Computed values

Calculations on orthorhombic Y-Ru-Al compound Y2Ru2Al in Immm with r2SCAN meta-GGA yield an energy of formation of -0.51 eV/atom. Calculations on hexagonal Na6ZnS4 (sodium zinc sulfide) in P6_3mc with r2SCAN meta-GGA yield an energy of formation of -1.25 eV/atom.